* MgMoN$_2$ [P6$_3$/mmc], (0001) facet, outermost layer half a layer of Mg, subsurface N, from the bulk band edges: HSE06 ionization energy 2.70 eV
* BaLaCuS3 [Pnma], (001) surface, ending in Ba over S, from the bulk band edges: HSE06 ionization energy 3.29 eV
* Na$_2$NiCrF$_7$ [Imma], (110) facet, outermost layer half a layer of F, subsurface F and 2 F, from the bulk band edges: HSE06 ionization energy 8.24 eV
* Ba$_2$CaMgAl$_2$F$_{14}$ [C2/c], (001) facet, outermost layer F, subsurface Mg, from the bulk band edges: r²SCAN ionization energy 9.02 eV
* kyanite-type Al$_2$GeO$_5$, (100) facet, outermost layer O (out of AlO$_2$), subsurface AlO (out of AlO$_2$) and O, from the bulk band edges: HSE06 ionization energy 9.31 eV
* RbGaCr2O8 [C2/m], (100) surface, ending in O over O, from the bulk band edges: r²SCAN ionization energy 8.64 eV
* lead titanate [P2/c], (010) facet, outermost layer Pb, subsurface 2 O and Ti, from the bulk band edges: HSE06 ionization energy 5.68 eV; vs measured: PbTiO3 (P4mm): ionisation energy 6.9 eV (valence band maximum relative to vacuum)
* ordered Sc$_2$Se$_{0.5}$S$_{2.5}$ [C2/m], (201) facet, outermost layer half a layer of Se, subsurface S, from the bulk band edges: HSE06 ionization energy 6.66 eV